According to r2SCAN ΔSCF on r2SCAN+rVV10 geometries, a surface W atom (bonded to H, O and 10 W; 1.1 Å below the adsorbate-free surface's top heavy atom) beside the adsorbed product of the step N2H4 → NHNH2* + H* (N2H4 dissociates at a bond to H) on O-covered W(110) (0.50 ML, threefold sites, 2×1) (at a coverage of 0.88/nm²) (remark: its lab check passed, but had no case like this; the product may have lower forms) has an EB(W 4f7/2) (EF = 0, calibrated to one experimental line) of 31.59 eV, a binding energy offset of the tungsten 4f7/2 photoemission peak from the substrate's own peak of 0.19 eV, an initial-state component of the W 4f7/2 binding energy shift with respect to the substrate line of 0.31 eV and a final-state term of ΔEB(W 4f7/2) relative to the substrate peak of -0.12 eV.